DFT results

formula, symmetry, case, method, calculated bandgap energy [eV]
tetragonal intermetallic NbTiZnIn, P4mm, in the HfTiZnIn lattice, HISS, 0.00